We ran HSE06 on InRh2NiC in P4/mmm and found that its compression modulus is 230 GPa. We ran HSE06 on HfTiNiW3 in R3m, #160 and found that its formation energy per atom is 0.07 eV/atom.